Simulation summary

subsurface interstitial O under the Si/Ti-terminated C54-TiSi2(131) surface (axes a < b < c, 1.4 O atoms/nm², most stable site 2.15 to 4.3 Å deep) was studied in rev-vdW-DF2, where its height of O above the clean surface's top atoms equals -2.68 Å, its distance from O to the nearest Si equals 1.79 Å, its distance from O to the nearest Ti equals 1.94 Å and its Bader charge of O equals -1.61 e.